First-principles data

## MgSbSe3 (R-3, No. 148)
r²SCAN+rVV10 results
calculated energy gap: 1.40 eV

## N2S3Cl2 (P21), sheet, 2 layers
DFT-LDA results
CBM effective mass: 1.03 m0